Q: What does r2SCAN meta-GGA give for the (11-25) surface of ScMo3N6 [P63/mcm]?
A: The surface energy σ is 2.8 J m-2.

Q: What does r2SCAN meta-GGA give for Cu₃TaSe₂S₂ [Cmm2]?
A: The mass per unit volume is 5.69 g/cm³, the decomposition energy (negative if stable) is -2 meV per atom and the E_coh is 4.48 eV/atom.